First-principles data

At the r2SCAN+rVV10 level, an anatase TiO₂ supercell of 16 formula units with 1 In and 1 Sb substituting for Ti (relaxed to zero stress, lowest-energy configuration sampled, SG P1) (remark: not checked against measurements) shows a shortest lattice parameter of 3.792 Å, a middle lattice parameter of 3.803 Å, a longest cell parameter of 9.680 Å, a volume per formula unit of 34.91 Å³ and a Δr_max from ideal atomic positions of 0.18 Å.
At the r2SCAN+rVV10 level, anatase TiO2 with 1 Sb for Ti and 1 N for O in 16 formula units (lowest arrangement found, stress-free, space group Pm) (remark: not checked against measurements) shows a shortest lattice parameter of 3.781 Å, a middle lattice parameter of 3.791 Å, a longest cell parameter of 9.595 Å, a volume per formula unit of 34.39 Å³ and a Δr_max from ideal atomic positions of 0.11 Å.